Simulation summary

When trigonal AsTe2Y3 in P-3m1 (+0.75% biaxial strain in the (0001) plane) is calculated with DFT-HSE06, the calculated VBM–CBM gap is 0.00 eV.